According to PBE0-D3(BJ)//ωB97X-D3(BJ), the gas-phase dissociation Si(OMe)3(OiPr) → Si(OMe)2(OiPr) + OCH3 (remark: not checked against measurements) has a ΔE_diss(0 K) of 5.02 eV.